{"compound": "Cr4ZrSe8 (chromium zirconium selenide)", "space_group": "P-3m1", "system": "+0.75% biaxial strain in the (0001) plane", "method": "hybrid DFT (HSE06)", "calculated energy band gap [eV]": 0.0}
{"compound": "Sr2Pt4AgSb3 (strontium platinum silver antimonide)", "space_group": "P-4m2", "system": "-1.5% uniaxial strain along [001]", "method": "DFT (r2SCAN)", "unit-cell parameter a [Å]": 4.692, "c-axis length [Å]": 10.33, "mass per unit volume [g/cm^3]": 10.43, "mean nearest-neighbor separation [Å]": 2.797, "shortest Pt–X distance (X in the first shell) [Å]": 2.570, "longest Pt–neighbour distance in the first coordination sphere [Å]": 2.682}
{"compound": "Al6N5Sb", "space_group": "R3", "method": "r²SCAN0", "calculated energy band gap [eV]": 3.3}
{"compound": "InTlPt4Hf4Sb2", "space_group": "I-4", "method": "hybrid DFT (HSE06)", "lowest photon energy hν with α ≥ 10 μm⁻¹ [eV]": 2.159, "reflectance at 589 nm [%]": 42.49, "real part of the complex refractive index at 589 nm": 4.712, "extinction coefficient at 589 nm": 0.382, "real part of the complex refractive index at 193 nm": 2.199, "extinction coefficient at 193 nm": 1.960}
{"compound": "Mg4PbP2As2", "space_group": "P4/mmm", "method": "DFT (r2SCAN)", "volume per atom [Å³ per atom]": 25}
{"compound": "ScBiS3 (scandium bismuth sulfide)", "space_group": "R3c", "system": "-1% biaxial strain in the (0001) plane", "method": "hybrid DFT (HSE06)", "calculated energy band gap [eV]": 2.4}
{"compound": "NaLiSc2S4 (sodium lithium scandium sulfide)", "space_group": "P3m1", "method": "MS2", "harmonic average of the effective mass of holes over crystal directions [m₀]": 0.558}
{"compound": "Ca2MnI6 (calcium manganese iodide)", "space_group": "R-3", "method": "r²SCAN+rVV10", "remark": "doubtful", "electron band mass [m₀]": 2.62}
{"compound": "intermetallic Co2Cu4Al", "space_group": "R3m", "method": "hybrid DFT (HSE06)", "net magnetic moment μ [Bohr magnetons per atom]": 0.5}
{"compound": "Li3AgCl4 (lithium silver chloride)", "space_group": "R3m", "method": "WC", "volume per atom [Å³ per atom]": 22}
{"compound": "MgCuZn2Se4", "space_group": "I-42m", "system": "-1% uniaxial strain along [100]", "method": "DFT (r2SCAN)", "ΔE vs. the undeformed cell [meV atom⁻¹]": 0.184, "axial stress under uniaxial loading (tensile positive) [GPa]": -0.159}
{"compound": "CS2", "space_group": "Cmce", "system": "at 1.5 GPa", "method": "DFT (LDA)", "volume per atom [Å³ per atom]": 20}
{"compound": "InGa3Al3As7 (indium gallium aluminum arsenide)", "space_group": "R3m", "system": "on the lattice of InGa3Al3P7", "method": "DFT-PBEsol", "GH [GPa]": 38.19, "Young's modulus (Voigt–Reuss–Hill average) [GPa]": 102.6, "C11 [GPa]": 168.5, "C12 [GPa]": 82.38, "C13 [GPa]": 74.16}
{"compound": "alpha-nickel molybdate", "space_group": "C2/m", "method": "v2-sregTM", "net magnetic moment μ [Bohr magnetons per atom]": 0.3}
{"compound": "C16H4Cl4P4", "space_group": "P-1", "method": "HSE06+D3(BJ)", "calculated energy band gap [eV]": 1.8}
{"compound": "CsScMnCl6", "space_group": "P312", "method": "hybrid DFT (HSE06)", "mass per unit volume [g/cm^3]": 2.504, "mean nearest-neighbor separation [Å]": 2.618, "unit-cell parameter a [Å]": 6.614, "c-axis length [Å]": 7.799, "Cl-site bond length averaged over the 2 nearest neighbours [Å]": 2.526}